BaMgSbF (P4/nmm, no. 129) by PET-OMAD-S (machine-learned potential) → polycrystalline shear modulus in the Voigt-Reuss-Hill approximation 22.69 GPa, Hill-averaged Young's modulus 56.94 GPa, second-order elastic constant C11 83.08 GPa, second-order elastic constant C12 14.66 GPa, second-order elastic constant C13 28.44 GPa, second-order elastic constant C33 46.08 GPa
WAs2 (tungsten diarsenide) (P-6m2, no. 187) by DFT (PBEsol) → polycrystalline shear modulus in the Voigt-Reuss-Hill approximation 58.62 GPa, Hill-averaged Young's modulus 151.2 GPa, second-order elastic constant C11 167.3 GPa, second-order elastic constant C12 63.06 GPa, second-order elastic constant C13 90.04 GPa, second-order elastic constant C33 324.9 GPa
SnSi6C (P-42m) by DFT (PBEsol) → polycrystalline shear modulus in the Voigt-Reuss-Hill approximation 45.24 GPa, Hill-averaged Young's modulus 117.3 GPa, second-order elastic constant C11 147.8 GPa, second-order elastic constant C12 77.28 GPa, second-order elastic constant C13 71.01 GPa, second-order elastic constant C33 135.0 GPa
Mg2PbSeS2 (C2/m, no. 12) by MACE-MPA-0+D3(BJ) (machine-learned potential) → polycrystalline shear modulus in the Voigt-Reuss-Hill approximation 36.71 GPa, Hill-averaged Young's modulus 92.81 GPa, frequency of the highest optical mode at Γ in the computed cell 335.3 1/cm, energy of mixing ΔE_mix (reference states: Mg2PbS3 and Mg2PbSe3, both in space group P-3m1) 4.924 meV atom⁻¹, isotropic Poisson ratio (VRH) 0.264, polycrystalline longitudinal elastic wave velocity vl 4.658 km s⁻¹
Y2Rh2Sb (Immm, no. 71) by PET-OMat-S (machine-learned potential) → polycrystalline shear modulus in the Voigt-Reuss-Hill approximation 31.90 GPa, Hill-averaged Young's modulus 86.81 GPa, isotropic Poisson ratio (VRH) 0.361, polycrystalline longitudinal elastic wave velocity vl 4.317 km s⁻¹, transverse wave speed cT in a polycrystalline solid 2.015 km s⁻¹, elastic Debye temperature θD 243.4 K
CuGa2AsS2 (I-4m2, no. 119) by DFT (PBEsol) → polycrystalline shear modulus in the Voigt-Reuss-Hill approximation 37.97 GPa, Hill-averaged Young's modulus 98.23 GPa, second-order elastic constant C11 142.1 GPa, second-order elastic constant C12 34.17 GPa, second-order elastic constant C13 62.49 GPa, second-order elastic constant C33 111.1 GPa
Nb3CN2 (P-62m, no. 189) by PET-OMAD-S (machine-learned potential) → polycrystalline shear modulus in the Voigt-Reuss-Hill approximation 175.4 GPa, Hill-averaged Young's modulus 437.4 GPa, second-order elastic constant C11 496.1 GPa, second-order elastic constant C12 163.8 GPa, second-order elastic constant C13 152.7 GPa, second-order elastic constant C33 683.7 GPa
MgYAg2Si2 (P-3m1, no. 164) by PET-OMat-S (machine-learned potential) → polycrystalline shear modulus in the Voigt-Reuss-Hill approximation 30.94 GPa, Hill-averaged Young's modulus 82.14 GPa, second-order elastic constant C11 162.2 GPa, second-order elastic constant C12 71.44 GPa, second-order elastic constant C13 45.76 GPa, second-order elastic constant C33 96.73 GPa
KNa2SbO4 (I-42m) by PET-OMAD-S (machine-learned potential) → polycrystalline shear modulus in the Voigt-Reuss-Hill approximation 14.91 GPa, Hill-averaged Young's modulus 39.31 GPa, second-order elastic constant C11 88.88 GPa, second-order elastic constant C12 22.55 GPa, second-order elastic constant C13 28.96 GPa, second-order elastic constant C33 31.12 GPa
La3AlO (P4/mmm) by MACE-MPA-0 (machine-learned potential) → polycrystalline shear modulus in the Voigt-Reuss-Hill approximation 20.96 GPa, Hill-averaged Young's modulus 55.86 GPa, second-order elastic constant C11 84.44 GPa, second-order elastic constant C12 38.90 GPa, second-order elastic constant C13 50.84 GPa, second-order elastic constant C33 57.01 GPa
MgPb4Se5 (Immm, no. 71) by DFT (PBEsol) → polycrystalline shear modulus in the Voigt-Reuss-Hill approximation 28.52 GPa, Hill-averaged Young's modulus 72.86 GPa, frequency of the highest optical mode at Γ in the computed cell 210.0 1/cm, isotropic Poisson ratio (VRH) 0.277, polycrystalline longitudinal elastic wave velocity vl 3.467 km s⁻¹, transverse wave speed cT in a polycrystalline solid 1.925 km s⁻¹
CaIr2SiGe (I4mm, no. 107) by PET-OMat-S (machine-learned potential) → polycrystalline shear modulus in the Voigt-Reuss-Hill approximation 74.94 GPa, Hill-averaged Young's modulus 187.7 GPa, second-order elastic constant C11 248.7 GPa, second-order elastic constant C12 93.25 GPa, second-order elastic constant C13 70.19 GPa, second-order elastic constant C33 188.5 GPa
KLiTa2O6 (Fm-3m) by SevenNet-l3i5 (machine-learned potential) → polycrystalline shear modulus in the Voigt-Reuss-Hill approximation 107.1 GPa, Hill-averaged Young's modulus 270.7 GPa, frequency of the highest optical mode at Γ in the computed cell 919.4 1/cm, isotropic Poisson ratio (VRH) 0.264, polycrystalline longitudinal elastic wave velocity vl 7.137 km s⁻¹, transverse wave speed cT in a polycrystalline solid 4.041 km s⁻¹
SrCuAgSnSSe3 (P1, no. 1) by MACE-MPA-0 (machine-learned potential) → polycrystalline shear modulus in the Voigt-Reuss-Hill approximation 12.59 GPa, Hill-averaged Young's modulus 33.05 GPa, isotropic Poisson ratio (VRH) 0.312, polycrystalline longitudinal elastic wave velocity vl 2.956 km s⁻¹, transverse wave speed cT in a polycrystalline solid 1.545 km s⁻¹, elastic Debye temperature θD 175.0 K
NaBaLaBr6 (P3, no. 143) by MACE-MPA-0 (machine-learned potential) → polycrystalline shear modulus in the Voigt-Reuss-Hill approximation 12.67 GPa, Hill-averaged Young's modulus 33.00 GPa, second-order elastic constant C11 40.93 GPa, second-order elastic constant C12 17.82 GPa, second-order elastic constant C13 22.99 GPa, second-order elastic constant C33 42.39 GPa
Rb2NaTa3O9 (P-3m1) by MACE-MPA-0+D3(BJ) (machine-learned potential) → polycrystalline shear modulus in the Voigt-Reuss-Hill approximation 116.8 GPa, Hill-averaged Young's modulus 289.7 GPa, second-order elastic constant C11 337.2 GPa, second-order elastic constant C12 101.8 GPa, second-order elastic constant C13 120.5 GPa, second-order elastic constant C33 314.0 GPa